DFT results

CuPt2Sc4 (space group R-3m) | r²SCAN | real part of the dielectric constant at a wavelength of 633 nm: -4.0 | optical dielectric constant (imaginary part, 633 nm): 9.8
SnIn2Ir2RhY3 (space group Amm2) | r²SCAN | real part of the dielectric constant at a wavelength of 633 nm: 1.6 | optical dielectric constant (imaginary part, 633 nm): 12